First-principles data

| Crystal | Space group | Theory | Remark | ΔHf [eV per atom] | experiment |
|---|---|---|---|---|---|
| Al₂CuPt₂ | P3m1, trigonal | r²SCAN | - | -0.72 | - |
| AgCuHgSnTe4 | I-4 | PET-OMAD-S (machine-learned potential) | - | -0.10 | - |
| Bi₂Sn₂S₅ | Cm, monoclinic | r²SCAN | - | -0.40 | - |
| RuVNb | I4mm, tetragonal | LDA | doubtful: it includes the strain energy of another functional's geometry | -0.17 | - |
| HfMo2Se5Te | Cm | r2SCAN+SOC | doubtful: it includes the strain energy of another functional's geometry | -0.81 | - |
| SbGa₄As₅ | R3m, rhombohedral | r2SCAN+SOC | doubtful: it includes the strain energy of another functional's geometry | -0.24 | - |
| Pb₂CsF₅ | I4/mmm, tetragonal | PET-MAD-S 1.6+D3(BJ) (machine-learned potential) | - | -2.68 | - |
| NaLi2SbBr6 | R-3 | HSE06 | - | -1.31 | - |
| B8 aluminum arsenide | - | HSE06 | doubtful: it includes the strain energy of another functional's geometry | -0.33 | AlAs (zincblende, F-43m): formation enthalpy -0.6027 eV/atom (300 K) |
| Sc₂GeC | P6₃/mmc, hexagonal | PBEsol | - | -0.71 | - |
| HfTl₂Cl₂Br₄ | C2/m, monoclinic | rev-vdW-DF2 | - | -1.54 | - |
| GaInS₂ | I4/mcm, tetragonal | PBEsol | - | -0.59 | - |
| Mg₃HgSTe₃ | P3m1, trigonal | MS-B86bl | - | -0.83 | - |
| Zr₃CN | R32, rhombohedral | HSE06 | doubtful: it includes the strain energy of another functional's geometry | -1.13 | - |
| Ti₅Si | R32, rhombohedral | SevenNet-0 (machine-learned potential) | - | -0.29 | - |
| Nb₃TiC₂ | P3m1, trigonal | PBEsol | - | -0.57 | - |